{"compound": "Ni1 Pt1 Rh4 Zn6", "space_group": "I4/mmm", "method": "MACE-MPA-0 (machine-learned potential)", "C44 [GPa]": 91.84, "VRH Poisson's ratio": 0.325, "v_L (polycrystal) [km/s]": 4.738, "transverse elastic wave velocity in the polycrystal [km/s]": 2.413, "θ_D^el [K]": 336.4}
{"compound": "C2 Hf2 Ti1 W3", "space_group": "P3m1", "system": "biaxial ε_∥ = +2.25%, (0001) plane", "method": "DFT-PBEsol", "computed band-gap energy [eV]": 0.00}
{"compound": "Ir8 Mo1", "space_group": "I4/mmm", "method": "vdW-DF-cx", "DOS within ~0.2 eV of E_F [states/eV per atom]": 0.782}
{"compound": "Ga1 In7 P5 Sb3", "space_group": "R3m", "system": "biaxial ε_∥ = +1.5%, (0001) plane", "method": "MACE-MPA-0+D3(BJ) (machine-learned potential)", "energy difference ΔE with respect to the unstrained lattice [meV/atom]": 4.136, "mean in-plane stress (negative in compression) [GPa]": 1.545}
{"compound": "S5 Se2 Sn7", "space_group": "C2/m", "method": "DFT-PBEsol", "B_0 [GPa]": 59}
{"compound": "Ir2 Nb3 Zr3", "space_group": "Pmm2", "system": "[100], [001] shear strain component = +3.38%", "method": "r2SCAN+rVV10+SOC", "DOS within ~0.2 eV of E_F [states/eV per atom]": 0.790}
{"compound": "S2 Se2 Sn1 Zr1", "system": "2D form, ε_biax = +0.5% in plane", "method": "DFT (r2SCAN)", "remark": "doubtful", "E_vac − E_CBM [eV]": 6.26}
{"compound": "Fe2 S4 V1", "space_group": "Cm", "method": "DFT-PBEsol", "enthalpy of formation [eV/atom]": -0.77}